{"formula": "amorphous In-Zn mixed oxide with a molar In-to-Zn ratio of 2:1", "case": "In atom (bonded to 6 O; 2.81 Å from the defect) at an O vacancy with one H 3.8 Å away (charge -1; as H on metal; the missing O was bonded to 3 In and 1 Zn; the metals nearest to the vacant site are Zn at 1.8 Å, In at 1.8 Å, In at 2.2 Å, Zn at 2.9 Å and In at 3.2 Å)", "xc": "HSE06 on r2SCAN geometries", "remark": "such values missed their lab check, which had only other elements; a learned potential made the glass; it may ionize in a larger cell; metals trap two of the electrons, and in HSE06 such forms are almost never as stable as charge +1; the sign means little, as η is near 1", "¹¹⁵In quadrupolar coupling constant C_Q [MHz]": 269}
{"formula": "amorphous mixed oxide of indium, gallium and zinc in the atomic proportions 3:1:1", "case": "In atom (bonded to 5 O and 1 H; to 5 O without the defect; 1.93 Å from the defect) at an O vacancy with one H 3.9 Å away (charge +1; as H on metal; the missing O was bonded to 1 In and 3 Zn; the metals nearest to the vacant site are Zn at 2.0 Å, Zn at 2.1 Å, Zn at 2.4 Å, In at 2.5 Å and In at 3.0 Å)", "xc": "LAK on r2SCAN geometries", "remark": "such values missed their lab check, which had only other elements; a learned potential made the glass", "¹¹⁵In quadrupolar coupling constant C_Q [MHz]": 258}
{"formula": "amorphous In-Ga mixed oxide with a molar In-to-Ga ratio of 3:1", "case": "In atom (bonded to 5 O; 3.39 Å from the defect) at an O vacancy holding two H (charge 0; as two H on metals; the missing O was bonded to 3 In and 1 Ga; nearest metals Ga at 2.1 Å, In at 2.2 Å, In at 2.2 Å, In at 2.3 Å and In at 3.6 Å)", "xc": "r2SCAN", "remark": "such values missed their lab check, which had only other elements; a learned potential made the glass", "¹¹⁵In quadrupolar coupling constant C_Q [MHz]": -77, "asymmetry η_Q of the quadrupole coupling tensor": 0.86}
{"formula": "amorphous In-Ga-Zn oxide (In:Ga:Zn = 5:1:6)", "case": "In atom (bonded to 6 O at 2.13 to 2.24 Å), defect-free, quenched sample 6", "xc": "HSE06 on r2SCAN geometries", "remark": "such values missed their lab check, which had only other elements; a learned potential made the glass", "¹¹⁵In quadrupolar coupling constant C_Q [MHz]": 143}
{"formula": "amorphous mixed oxide of indium, gallium and zinc in the atomic proportions 2:1:3", "case": "In atom (bonded to 5 O and 1 H; to 6 O without the defect; 2.19 Å from the defect) at an O vacancy holding two H (charge 0; as two H on metals; the missing O was bonded to 1 Ga and 3 Zn; nearest metals Zn at 1.9 Å, Zn at 2.0 Å, Zn at 2.5 Å, Ga at 3.2 Å and Zn at 3.3 Å)", "xc": "HSE06 on r2SCAN geometries", "remark": "such values missed their lab check, which had only other elements; a learned potential made the glass", "¹¹⁵In quadrupolar coupling constant C_Q [MHz]": -339}
{"formula": "amorphous In-Ga mixed oxide with a molar In-to-Ga ratio of 1:2", "case": "In atom (bonded to 4 O at 2.02 to 2.10 Å), quenched structure 7, no defects", "xc": "r2SCAN", "remark": "such values missed their lab check, which had only other elements; a learned potential made the glass", "¹¹⁵In quadrupolar coupling constant C_Q [MHz]": -287, "asymmetry η_Q of the quadrupole coupling tensor": 0.65}
{"formula": "amorphous mixed oxide of indium, gallium and zinc in the atomic proportions 5:1:3", "case": "In atom (bonded to 6 O; 2.33 Å from the defect) at interstitial H (charge -1; as a hydroxyl; nearest metals In at 2.3 Å, Zn at 2.5 Å, In at 2.5 Å, In at 2.7 Å and Zn at 3.0 Å)", "xc": "LAK on r2SCAN geometries", "remark": "such values missed their lab check, which had only other elements; a learned potential made the glass; metals trap two of the electrons, and in HSE06 such forms are almost never as stable as charge +1; includes a lasting rearrangement of the glass", "¹¹⁵In quadrupolar coupling constant C_Q [MHz]": 207}
{"formula": "amorphous In-Ga-Zn oxide (In:Ga:Zn = 2:3:1)", "case": "In atom (bonded to 6 O at 2.07 to 2.43 Å), defect-free, quenched sample 6", "xc": "HSE06 on r2SCAN geometries", "remark": "such values missed their lab check, which had only other elements; a learned potential made the glass", "¹¹⁵In quadrupolar coupling constant C_Q [MHz]": -323}
{"formula": "amorphous In-Zn mixed oxide with a molar In-to-Zn ratio of 5:1", "case": "In atom (bonded to 6 O at 2.12 to 2.23 Å), quenched structure 7, no defects", "xc": "r2SCAN", "remark": "such values missed their lab check, which had only other elements; a learned potential made the glass", "¹¹⁵In quadrupolar coupling constant C_Q [MHz]": 157, "asymmetry η_Q of the quadrupole coupling tensor": 0.83}
{"formula": "amorphous In-Zn mixed oxide with a molar In-to-Zn ratio of 1:1", "case": "In atom (bonded to 6 O; 3.23 Å from the defect) at interstitial H (charge -1; as H on metal; nearest metals In at 1.9 Å, In at 2.0 Å, In at 2.6 Å, In at 3.2 Å and In at 3.5 Å)", "xc": "HSE06 on r2SCAN geometries", "remark": "such values missed their lab check, which had only other elements; a learned potential made the glass; usually not the lowest form at this charge", "¹¹⁵In quadrupolar coupling constant C_Q [MHz]": 239}
{"formula": "amorphous In-Ga oxide (In:Ga = 2:1)", "case": "In atom (bonded to 6 O; 3.84 Å from the defect) at an O vacancy holding two H (charge +2; as one H on metal and a hydroxyl; the missing O was bonded to 4 In; nearest metals In at 2.1 Å, In at 2.2 Å, In at 2.5 Å, In at 2.6 Å and Ga at 3.6 Å)", "xc": "HSE06 on r2SCAN geometries", "remark": "such values missed their lab check, which had only other elements; a learned potential made the glass", "¹¹⁵In quadrupolar coupling constant C_Q [MHz]": -115}
{"formula": "amorphous mixed oxide of indium, gallium and zinc in the atomic proportions 10:1:1", "case": "In atom (bonded to 6 O at 2.12 to 2.23 Å), quenched structure 5, no defects", "xc": "HSE06 on r2SCAN geometries", "remark": "such values missed their lab check, which had only other elements; a learned potential made the glass", "¹¹⁵In quadrupolar coupling constant C_Q [MHz]": 115}
{"formula": "amorphous In-Ga-Zn oxide (In:Ga:Zn = 3:2:1)", "case": "In atom (with a share of the trapped electrons; neighbours O at 2.15, 2.23, 2.23 and 2.33 Å; nearest metal Zn at 2.97 Å; 1.74 Å from the defect) at an O vacancy (charge 0; the missing O was bonded to 1 In, 1 Ga and 2 Zn; nearest metals In at 1.7 Å, Zn at 1.9 Å, Zn at 2.2 Å, Ga at 2.6 Å and In at 3.6 Å)", "xc": "HSE06 on r2SCAN geometries", "remark": "such values missed their lab check, which had only other elements; a learned potential made the glass; includes a lasting rearrangement of the glass", "¹¹⁵In quadrupolar coupling constant C_Q [MHz]": -202, "asymmetry η_Q of the quadrupole coupling tensor": 0.19}
{"formula": "amorphous In-Zn mixed oxide with a molar In-to-Zn ratio of 1:2", "case": "In atom (bonded to 6 O at 2.12 to 2.26 Å), quenched structure 7, no defects", "xc": "r2SCAN", "remark": "such values missed their lab check, which had only other elements; a learned potential made the glass", "¹¹⁵In quadrupolar coupling constant C_Q [MHz]": -174, "asymmetry η_Q of the quadrupole coupling tensor": 0.53}
{"formula": "amorphous mixed oxide of indium, gallium and zinc in the atomic proportions 4:1:1", "case": "In atom (bonded to 5 O; 3.95 Å from the defect) at an O vacancy holding two H (charge +2; as one H on metal and a hydroxyl; the missing O was bonded to 3 In; nearest metals In at 2.1 Å, In at 2.1 Å, In at 2.2 Å, In at 3.0 Å and In at 3.5 Å)", "xc": "HSE06 on r2SCAN geometries", "remark": "such values missed their lab check, which had only other elements; a learned potential made the glass; the structure isn't a minimum in HSE06; the sign means little, as η is near 1", "¹¹⁵In quadrupolar coupling constant C_Q [MHz]": 184}
{"formula": "amorphous mixed oxide of indium, gallium and zinc in the atomic proportions 2:1:2", "case": "In atom (bonded to 6 O; 3.68 Å from the defect) at an O vacancy holding one H (charge +1; as H on metal; the missing O was bonded to 2 In and 1 Ga; nearest metals In at 2.0 Å, Ga at 2.0 Å, In at 2.1 Å, Ga at 3.2 Å and Zn at 3.6 Å)", "xc": "HSE06 on r2SCAN geometries", "remark": "such values missed their lab check, which had only other elements; a learned potential made the glass; includes a lasting rearrangement of the glass", "¹¹⁵In quadrupolar coupling constant C_Q [MHz]": -317}